Computed values

When Na4SrSi3O9 in R32 is calculated with r2SCAN, the Kurtz–Perry effective second-harmonic generation coefficient d$_{KP}$ is 0.05 pm/V, the largest second-harmonic generation d coefficient for all-parallel polarisations is 0.07 pm/V and the Miller's rule coefficient Δ is 0.014 pm/V.
We ran r2SCAN shifted to the HSE06 gap on triclinic Ag$_{2}$CuCdCl$_{6}$ in P1 and found that its direct absorption coefficient at 589 nm is 24 per μm.
We ran r2SCAN on monoclinic Ba$_{8}$PtAu$_{2}$Zn in P2/m and found that its principal EFG component V$_{zz}$ at the Zn site is 1.74 ×10²¹ V/m².
We ran r2SCAN on UAuSn in P63/mmc and found that its principal EFG component V$_{zz}$ at the Au site is 20.3 ×10²¹ V/m², its (V$_{xx}$ − V$_{yy}$)/V$_{zz}$ at the Au site is 0.06, its abs(C$_{Q}$) for Au is 269 MHz and its max. NQR freq. (Au) is 135 MHz.
We ran r2SCAN on tetragonal Sc$_{2}$IrGa in P4/mmm and found that its abs(C$_{Q}$) for Ir is 90.6 MHz and its max. NQR freq. (Ir) is 45.3 MHz.
We ran r2SCAN on tetragonal Zr$_{5}$VAu$_{2}$ in P$\bar{4}$m2 and found that its principal EFG component V$_{zz}$ at the Au site is 2.13 ×10²¹ V/m² and its (V$_{xx}$ − V$_{yy}$)/V$_{zz}$ at the Au site is 0.28.
When Au-197 Moessbauer spectrometry of orthorhombic AgAuIn$_{2}$ in Amm2 is calculated with r2SCAN, the nuclear quadrupole splitting of Au is 1.59 mm/s, the principal EFG component V$_{zz}$ at the Au site is 15.0 ×10²¹ V/m² and the (V$_{xx}$ − V$_{yy}$)/V$_{zz}$ at the Au site is 0.07.
When a silicon interstitial defect in rutile titanium dioxide (in the growth that favours it most) is calculated with r2SCAN with HSE06 band edges (remark: further charges may be stable), the formation energy for E$_{F}$ in the middle of the band gap is -4.08 eV.
When hexagonal Sr$_{2}$Au$_{3}$Sn$_{6}$ in P$\bar{6}$2m is calculated with r2SCAN, the abs(C$_{Q}$) for Au is 81.9 MHz and the max. NQR freq. (Au) is 43.5 MHz.
When Rh(001) on SiO$_{2}$(001) (α-cristobalite structure) is calculated with r2SCAN+rVV10 (remark: this method failed a lab check: a work of adhesion's change between two substrates), the separation work is 0.72 J m-2, the adhesion energy W$_{ad}$ (capped at twice the metal's surface energy) is 0.72 J m-2 and the θ$_{c}$ is 140 degrees.
We ran r2SCAN on itsiite (Ba$_{2}$CaSi$_{4}$B$_{2}$O$_{14}$) (at 300 K) and found that its upper cut-off frequency enclosing 90% of the integrated spectral thermal conductivity κ(ω) is 364 cm^-1.
We ran r2SCAN on tetragonal Ba$_{6}$AgIn in I4/mmm and found that its principal EFG component V$_{zz}$ at the Ag site is 2.40 ×10²¹ V/m², its (V$_{xx}$ − V$_{yy}$)/V$_{zz}$ at the Ag site is 0.00, its principal EFG component V$_{zz}$ at the In site is 3.34 ×10²¹ V/m², its (V$_{xx}$ − V$_{yy}$)/V$_{zz}$ at the In site is 0.00, its abs(C$_{Q}$) for In is 62.3 MHz and its max. NQR freq. (In) is 10.4 MHz.
When InSb(100) on top of AgInTe$_{2}$(001), fit 2 is calculated with r2SCAN+rVV10 (remark: not checked against measurements), the barrier height for holes going from the film to the substrate is 0.05 eV.
We ran r2SCAN on Ir-193 Moessbauer spectrometry of tetragonal Fe$_{6}$IrGe in P4/mmm and found that its nuclear quadrupole splitting of Ir is -0.69 mm/s, its principal EFG component V$_{zz}$ at the Ir site is -4.48 ×10²¹ V/m² and its (V$_{xx}$ − V$_{yy}$)/V$_{zz}$ at the Ir site is 0.00.
We ran r2SCAN+SOC on NaBeVSe3 in Cmcm and found that its μ$_{orb}$ of V (spins ∥ a) is -0.033 Bohr magnetons and its V orbital moment for magnetization along the b axis is -0.020 Bohr magnetons.
We ran r2SCAN+rVV10 on rhombohedral BaSr$_{2}$Zn$_{2}$Ge$_{2}$ in R$\bar{3}$m and found that its principal EFG component V$_{zz}$ at the Ge site is -2.01 ×10²¹ V/m², its (V$_{xx}$ − V$_{yy}$)/V$_{zz}$ at the Ge site is 0.00, its abs(C$_{Q}$) for Ge is 9.54 MHz and its max. NQR freq. (Ge) is 1.59 MHz.
When tetragonal MoFeNiRh in I$\bar{4}$m2 is calculated with r2SCAN+SOC, the orbital contribution to the Mo magnetic moment with spins oriented along the c axis is 0.016 Bohr magnetons, the orbital contribution to the Ni magnetic moment with spins oriented along the c axis is 0.007 Bohr magnetons, the orbital contribution to the Rh magnetic moment with spins oriented along the c axis is 0.010 Bohr magnetons, the μ$_{orb}$ of Mo (spins ∥ a) is 0.004 Bohr magnetons and the μ$_{orb}$ of Fe (spins ∥ a) is 0.053 Bohr magnetons.
When Ir-193 Moessbauer spectrometry of orthorhombic IrPS in Pca2$_{1}$ is calculated with r2SCAN, the nuclear quadrupole splitting of Ir is -0.61 mm/s, the principal EFG component V$_{zz}$ at the Ir site is -3.78 ×10²¹ V/m² and the (V$_{xx}$ − V$_{yy}$)/V$_{zz}$ at the Ir site is 0.53.
When the 193Ir Mössbauer spectrum of Y3RhIr2ZnIn2 in Amm2 is calculated with r2SCAN, the nuclear quadrupole splitting of Ir is 4.01 mm/s, the principal EFG component V$_{zz}$ at the Ir site is 25.9 ×10²¹ V/m² and the (V$_{xx}$ − V$_{yy}$)/V$_{zz}$ at the Ir site is 0.15.
When AlAs0.8125Sb0.1875/Al0.6875Ga0.3125As on AlAs0.8125Sb0.1875(001) is calculated with HSE06+SOC, the barrier height for electrons going from the first layer to the second layer is 0.052 eV.
We ran r2SCAN on orthorhombic TiNb$_{14}$Ir in Cmmm and found that its principal EFG component V$_{zz}$ at the Ir site is 2.36 ×10²¹ V/m² and its (V$_{xx}$ − V$_{yy}$)/V$_{zz}$ at the Ir site is 0.30.
We ran r2SCAN on CeOsP2 in R-3m and found that its principal EFG component V$_{zz}$ at the Os site is 8.01 ×10²¹ V/m², its (V$_{xx}$ − V$_{yy}$)/V$_{zz}$ at the Os site is 0.00, its abs(C$_{Q}$) for Os is 167 MHz and its max. NQR freq. (Os) is 83.3 MHz.
When monoclinic Cs$_{6}$Cl$_{5}$ in C2/m is calculated with r2SCAN+rVV10, the m$_{h}$* (⊥ bc plane) is 2.1 m0, the hole effective mass along the c axis is 3.6 m0 and the hole effective mass along the b axis is 4.4 m0.
When tetragonal Ca$_{2}$Cu$_{4}$Ga$_{3}$Ge in P$\bar{4}$m2 is calculated with r2SCAN, the C44 is 20.5 GPa.